Calculated properties

Compound & Symmetry & System & Method & Remark & Result \\
\hline
La2Ir & P-3m1 & (10-10) surface, 14.6 Å film & WC & doubtful: it includes the strain energy of another functional's geometry & surface energy 0.95 J/m² \\
zincblende SiGe & No. 216 & hydrogen replacing germanium ($\mathrm{H_{Ge}}$), 1 out of 27 & MACE-MPA-0 (machine-learned potential) & - & substitution energy 2.08 eV \\
Co$_2$PtPdSi$_2$ & No. 99 & - & PBEsol+SOC & - & density of states within about 0.4 eV of the Fermi level 0.852 states/eV per atom \\
CaSnF$_6$ & No. 225 & (001) surface plane, 8.4 Å slab & HSE06 & - & electron affinity 3.59 eV \\
ZrTiSn$_2$Se$_8$ & No. 3 & - & r2SCAN+rVV10 & doubtful: it includes the strain energy of another functional's geometry & formation energy -0.89 eV per atom \\
MnSeF & No. 156 & - & rVV10 & - & net magnetic moment 1.33 μB per atom \\
Cs$_2$CdGeO$_4$ & No. 82 & - & DSH & - & computed band gap 5.72 eV \\
La$_2$IrRhP$_2$O$_2$ & No. 115 & molybdenum replacing rhodium ($\mathrm{Mo_{Rh}}$), 1 out of 4 & HSE06 & - & density of states within about 0.4 eV of the Fermi level 0.174 states/eV per atom \\